When NaAg<sub>2</sub>InCl<sub>6</sub> in R3 is calculated with r2SCAN, the formation energy is -1.23 eV per atom.
We ran MS-B86bl on WNbGeSi3 in P4/mmm and found that its formation energy is -0.32 eV per atom.
When Mg<sub>5</sub>ZnS<sub>3</sub>Se<sub>3</sub> in R3 is calculated with LDA (remark: doubtful: it includes the strain energy of another functional's geometry), the formation energy is -1.25 eV per atom.
We ran LDA on WIr2Ni in I4/mmm and found that its formation energy is -0.25 eV per atom.
When LiCu<sub>3</sub>O<sub>2</sub> in P2 is calculated with optB88-vdW (remark: doubtful: it includes the strain energy of another functional's geometry), the formation energy is -0.92 eV per atom.
We ran PBEsol on InGaSbP in Cm and found that its formation energy is -0.14 eV per atom.
When Ir<sub>3</sub>InAl<sub>2</sub> in P4/mmm is calculated with PBEsol, the formation energy is -0.64 eV per atom.
We ran BEEF-vdW on HfZrSe<sub>2</sub>Te<sub>2</sub> in P2/m and found that its formation energy is -1.08 eV per atom.
We ran r2SCAN on In2Al5P3As4 in R3m and found that its formation energy is -0.57 eV per atom.
When Hg<sub>3</sub>SbAs<sub>2</sub>P<sub>3</sub> in P31m is calculated with vdW-DF2, the formation energy is 0.04 eV per atom.
When rhombohedral AuCa₂N in R3̄m is calculated with HSE06, the formation energy is -0.74 eV per atom.
When V3S2 in I4/mmm is calculated with r2SCAN+D3(BJ), the formation energy is -0.88 eV per atom.
When CoPt<sub>7</sub>Ge<sub>2</sub> in Cm is calculated with r2SCAN+rVV10, the formation energy is -0.20 eV per atom.
We ran PET-OMat-S (machine-learned potential) on NbMo<sub>2</sub> in P4/mmm and found that its formation energy is -0.08 eV per atom.
When Cu<sub>2</sub>GaAl<sub>3</sub> in P-4m2 is calculated with vdW-DF2 (remark: doubtful: it includes the strain energy of another functional's geometry), the formation energy is -0.13 eV per atom.
We ran PBEsol on Cr<sub>2</sub>Mn<sub>3</sub>Al in P4/mmm and found that its formation energy is -0.16 eV per atom.
When LaYW<sub>2</sub>N<sub>6</sub> in Amm2 is calculated with PBEsol, the formation energy is -1.04 eV per atom.
We ran PBEsol on Sc<sub>4</sub>GaB<sub>3</sub>O<sub>12</sub> in P-1 and found that its formation energy is -2.65 eV per atom.
When Cu<sub>2</sub>ZrP<sub>2</sub> in P-3m1 is calculated with PBEsol, the formation energy is -0.73 eV per atom.
We ran PBEsol on InB<sub>3</sub>N<sub>4</sub> in P-4m2 and found that its formation energy is -0.58 eV per atom.
When Mg4Sc4ZnNi in Cmmm is calculated with PBEsol, the formation energy is -0.19 eV per atom.
We ran r2SCAN on Sc<sub>4</sub>LiMg in P-1 and found that its formation energy is 0.04 eV per atom.
When IrPtAl<sub>4</sub> in C2/m is calculated with HSE06, the formation energy is -0.87 eV per atom.
We ran PBEsol on MgGa<sub>2</sub>Te<sub>4</sub> in P-42m and found that its formation energy is -0.42 eV per atom.
When CaZr<sub>2</sub>Pd<sub>2</sub> in I4/mmm is calculated with LDA, the formation energy is -0.42 eV per atom.
When HgPbZn<sub>3</sub>S<sub>3</sub>Te<sub>2</sub> in Cm is calculated with r2SCAN, the formation energy is -0.54 eV per atom.
When CsLaIn<sub>2</sub>Br<sub>6</sub> in R3 is calculated with WC, the formation energy is -1.63 eV per atom.
We ran r2SCAN on ZrMoN<sub>2</sub> in P-6m2 (remark: doubtful: it includes the strain energy of another functional's geometry) and found that its formation energy is -1.00 eV per atom.
When PbCdSn<sub>2</sub>Se<sub>4</sub> in C2/m is calculated with PBEsol, the formation energy is -0.47 eV per atom.
We ran r2SCAN on Mg<sub>2</sub>HgO<sub>3</sub> in Cmcm and found that its formation energy is -1.93 eV per atom.
We ran BEEF-vdW on Mg2Ga2PN in Imma and found that its formation energy is -0.30 eV per atom.
When BaSrLi4 in Immm is calculated with r2SCAN+rVV10, the formation energy is 0.05 eV per atom.